We ran HSE06 on an O vacancy (charge +1; the missing O was bonded to 2 In and 1 Zn; nearest metals In at 2.0 Å, In at 2.1 Å, Zn at 2.3 Å, Zn at 2.9 Å and Ga at 3.6 Å) in a-InGaZnO (In:Ga:Zn = 2:1:2) (remark: not checked against measurements; a learned potential made the glass; it may ionize in a larger cell) and found that its relative energy referenced to the average of the two adjacent charge states (if positive, not stable at any Fermi level) is 0.06 eV.
When an O vacancy (charge +1; the missing O was bonded to 2 In and 1 Ga; nearest metals Ga at 1.8 Å, In at 2.1 Å, In at 2.4 Å, In at 2.8 Å and Ga at 3.4 Å) in amorphous In-Ga-Zn oxide (In:Ga:Zn = 2:1:1) is calculated with HSE06 (remark: not checked against measurements; a learned potential made the glass), the relative energy referenced to the average of the two adjacent charge states (if positive, not stable at any Fermi level) is 0.72 eV.